DFT results

SrN2 in I4/mmm
functional: r2SCAN
elastic Debye temperature θ_D: 406.6 K

Fe3Ni5 in P2/m
functional: PET-OMat-S (machine-learned potential)
elastic Debye temperature θ_D: 452.1 K

monoclinic MgCd₂Ge₃As₆ in C2
functional: PET-OMat-S (machine-learned potential)
elastic Debye temperature θ_D: 234.2 K

monoclinic ordered MgPbP₀.₅As₁.₅ in C2
functional: PET-OMAD-S (machine-learned potential)
elastic Debye temperature θ_D: 197.6 K

monoclinic Na₂In₃Cl₅ in C2/m
functional: PET-MAD-S 1.6 (machine-learned potential)
elastic Debye temperature θ_D: 181.5 K

rhombohedral Hf₂SnN in R3m
functional: PBEsol
elastic Debye temperature θ_D: 343.6 K

In5P3As2 in Imm2
functional: PBEsol
elastic Debye temperature θ_D: 269.2 K

rhombohedral LaYSeS in R3m
functional: PBEsol
elastic Debye temperature θ_D: 303.2 K

monoclinic CsHgBrICl in P2₁/m
functional: PET-MAD-S 1.6 (machine-learned potential)
elastic Debye temperature θ_D: 83.54 K

hexagonal Cd₂MnO₃ in P6₃mc
functional: PBEsol
remark: not the ground state
elastic Debye temperature θ_D: 232.1 K

Zr₂GaC MAX phase
functional: PET-OMat-S (machine-learned potential)
elastic Debye temperature θ_D: 424.8 K

Ir3Cu in P4/mmm
functional: PBEsol
elastic Debye temperature θ_D: 406.5 K